First-principles data

Zr2GaSi2 (space group C2/c) by GGA-PBEsol (remark: without LO-TO splitting) → highest-frequency Γ mode without LO–TO splitting 388 cm-1
Co1 Hf1 Ni1 Si3 (space group R3m, rhombohedral) by PET-OMAD-S (machine-learned potential) (remark: without LO-TO splitting) → highest-frequency Γ mode without LO–TO splitting 346 cm-1
inverse perovskite La3InO by r2SCAN meta-GGA (remark: without LO-TO splitting) → highest-frequency Γ mode without LO–TO splitting 331 cm-1
Al1 As6 Ga2 In3 (space group Pmm2, orthorhombic) by r2SCAN meta-GGA (remark: without LO-TO splitting) → highest-frequency Γ mode without LO–TO splitting 363 cm-1
Ba1 Ge3 Pd1 (space group I4mm, tetragonal), P = 2 GPa by MACE-MPA-0 (machine-learned potential) (remark: without LO-TO splitting) → highest-frequency Γ mode without LO–TO splitting 193 cm-1
Br1 Cl1 Cs2 (space group P4/mmm, tetragonal) by r2SCAN meta-GGA (remark: without LO-TO splitting) → highest-frequency Γ mode without LO–TO splitting 90 cm-1
Hf2Ni (space group I4/mcm) by PET-OMat-S (machine-learned potential) (remark: without LO-TO splitting) → highest-frequency Γ mode without LO–TO splitting 224 cm-1
SiSn (space group Amm2) by r2SCAN meta-GGA (remark: without LO-TO splitting) → highest-frequency Γ mode without LO–TO splitting 390 cm-1
Hg1 Se4 Si1 Tl2 (space group I-42m, tetragonal), shear strain of +1.2% between the [110] and [001] directions by r2SCAN meta-GGA (remark: without LO-TO splitting) → highest-frequency Γ mode without LO–TO splitting 395 cm-1
Ba2SrSO6 (space group Fm-3m) by HSE06 hybrid DFT (remark: without LO-TO splitting) → highest-frequency Γ mode without LO–TO splitting 779 cm-1
Cu6AlGa (space group P-6m2) by GGA-PBEsol (remark: without LO-TO splitting) → highest-frequency Γ mode without LO–TO splitting 304 cm-1
As3 Mg4 Rb1 (space group P4/mmm, tetragonal) by GGA-PBEsol (remark: without LO-TO splitting) → highest-frequency Γ mode without LO–TO splitting 309 cm-1